DFT results

brucite-type H₂CoO₂ / r²SCAN / spin polarisation of the electronic states near the Fermi level: -100 % / maximum local spin moment: 2.705 Bohr magnetons
C15 TiCo2 (space group Fd-3m) / PBE (remark: doubtful) / spin polarisation of the electronic states near the Fermi level: -25.31 %